N<sub>3</sub>Sc<sub>2</sub>Zr in P-3m1, (10-10)-oriented surface, slab thickness = 8.3 Å
functional: HSE
remark: doubtful: it includes the strain energy of another functional's geometry
specific surface energy: 2.85 J m⁻²

AgZr<sub>5</sub> in P4/mmm
functional: MEAM (force field)
remark: without LO-TO splitting
maximum zone-center phonon frequency (no LO-TO splitting): 153 cm-1

InSb<sub>2</sub>Se in P-1, (010)-oriented surface, slab thickness = 7.0 Å
functional: HSE
specific surface energy: 0.02 J m⁻²

N<sub>3</sub>Sc<sub>2</sub>Y in Pmmn, (100)-oriented surface, slab thickness = 6.5 Å
functional: HSE
calculated minimum direct energy gap: 1.965 eV

As<sub>4</sub>CdGeIn<sub>2</sub> in I-42m, (100)-oriented surface, slab thickness = 9.0 Å
functional: GGA-PBEsol
specific surface energy: 0.88 J m⁻²

2H delafossite AlCuO<sub>2</sub>, (10-10)-oriented surface, slab thickness = 7.4 Å
functional: r2SCAN+D3(BJ)
specific surface energy: 1.42 J m⁻²

Bi<sub>3</sub>ScSe<sub>6</sub> in P2<sub>1</sub>/m
functional: GGA-PBEsol
calculated minimum direct energy gap: 0.860 eV

NiAgAl3 in I4mm, In substituting for Al (next to 4 Ag and 8 Al), 1 in 15
functional: r²SCAN
near-Fermi-level density of states (DOS, window half-width ≈ 0.4 eV): 0.392 states/eV per atom

YCrO4F in C2/m, N substituting for O (site 1 of 3), 1 in 16
functional: HSE
ΔE<sub>sub</sub>: 4.63 eV

PbSe<sub>2</sub>Sn in P4/nmm, (100)-oriented surface, slab thickness = 6.5 Å
functional: MS0
calculated minimum direct energy gap: 0.763 eV

ScRu2Bi, (110) film, about 9 Å thick, with Cu for the outermost Ru
functional: HSE
calculated band-gap energy: 0.00 eV

AgLaMgSi<sub>2</sub> in I-4m2, (100)-oriented surface, slab thickness = 4.2 Å
functional: HSE
remark: doubtful: the k-points may have missed a band edge, or a crossing of bands
calculated band-gap energy: 0.20 eV

Mg<sub>4</sub>O<sub>2</sub>S<sub>3</sub>SeTe<sub>2</sub>Zn<sub>4</sub> in Pmm2
functional: r²SCAN
near-Fermi-level density of states (DOS, window half-width ≈ 0.4 eV): 0.060 states/eV per atom

Cu<sub>2</sub>O<sub>2</sub>ScSe<sub>2</sub>Y in P4mm
functional: HISS+SOC
calculated largest spacing between adjacent energy levels near the Fermi level: 2.439 eV
calculated E<sub>LUMO</sub> − E<sub>HOMO</sub>: 2.439 eV

BaCa<sub>3</sub>Pd in P6<sub>3</sub>/mmc
functional: HSE
remark: doubtful
near-Fermi-level density of states (DOS, window half-width ≈ 0.2 eV): 0.703 states/eV per atom

Ac<sub>2</sub>MnNiO<sub>6</sub> in C2/m, neutral Ni-on-Mn antisite defect, 40-site supercell
functional: HSE
calculated largest spacing between adjacent energy levels near the Fermi level: 1.156 eV
calculated E<sub>LUMO</sub> − E<sub>HOMO</sub>: 1.156 eV
total magnetization of the cell: 17 μ_B
highest spin moment of any atom: 3.106 μ_B

Y5InAl4 in P4/mmm, (110) surface, 5.1 Å film
functional: GGA-PBEsol
near-Fermi-level density of states (DOS, window half-width ≈ 0.2 eV): 0.726 states/eV per atom

Pt<sub>5</sub>Rh<sub>4</sub> in I4/mmm, (110)-oriented surface, slab thickness = 11.6 Å
functional: r2SCAN+D3(BJ)-ATM
near-Fermi-level density of states (DOS, window half-width ≈ 0.2 eV): 1.805 states/eV per atom

Cs2Rh2NiS4 in Fmmm
functional: PBEsol+DMFT
largest screened d-shell local moment in the paramagnetic phase: 0.284 μ_B
largest instantaneous d-electron local moment: 1.225 μ_B
quasiparticle mass enhancement 1/Z: 1.323

Al<sub>3</sub>CoRh<sub>2</sub> in P4/mmm, neutral Rh-on-Co antisite defect, pure-element reservoirs, 24-atom supercell
functional: r²SCAN
defect formation enthalpy ΔH<sub>f</sub>: -1.16 eV

GeBiGaTe4 in C2/m
functional: r2SCAN+rVV10
average volume per atom: 29.9 Å³ per atom

Al<sub>2</sub>NiTi in P3m1, neutral Al-on-Ti antisite defect, pure-element reservoirs, 36-atom supercell
functional: HSE
remark: doubtful: it includes the strain energy of another functional's geometry
defect formation enthalpy ΔH<sub>f</sub>: -0.58 eV

Mo<sub>4</sub>S<sub>5</sub>Se<sub>2</sub>Te, neutral Mo vacancy (next to 5 S and 1 Te) in a sheet, 36-site supercell
functional: HISS
remark: doubtful
electron affinity χ: 4.95 eV

ClO<sub>4</sub>Y<sub>3</sub> in Cmcm, neutral Cl vacancy, pure-element reservoirs, 32-atom supercell
functional: GGA-PBEsol
defect formation enthalpy ΔH<sub>f</sub>: 4.35 eV

BCNa in P6<sub>3</sub>/mmc, (11-20)-oriented surface, slab thickness = 7.0 Å
functional: HISS
ionization potential (IP): 3.33 eV

BaInSr in F-43m, (110)-oriented surface, slab thickness = 14.4 Å
functional: HSE
near-Fermi-level density of states (DOS, window half-width ≈ 0.2 eV): 1.337 states/eV per atom

InSnTe, Sb substituting for Sn in a sheet, 1 in 8
functional: LDA
work function Φ: 4.45 eV

S<sub>4</sub>SnZr in C2/m, isolated sheet, 2L
functional: TASK
hole conductivity effective mass (directional harmonic mean): 0.607 m_0

Ta3NbW2Ru2 in Pmm2, neutral W-on-Ta antisite (site 1 of 3), 32-atom cell
functional: r2SCAN+SOC
near-Fermi-level density of states (DOS, window half-width ≈ 0.4 eV): 0.516 states/eV per atom

PtSe<sub>6</sub>SnV in Cm
functional: HSE06+D3(BJ)
remark: doubtful: it includes the strain energy of another functional's geometry
formation energy from the elements: -0.54 eV per atom

As in P-3m1, isolated sheet, 1-layer
functional: rVV10
electron affinity χ: 3.90 eV

MnNiO<sub>8</sub>Se<sub>2</sub> in P-3m1
functional: HSE
remark: not the ground state
calculated largest spacing between adjacent energy levels near the Fermi level: 3.862 eV
calculated E<sub>LUMO</sub> − E<sub>HOMO</sub>: 3.862 eV
highest spin moment of any atom: 4.643 μ_B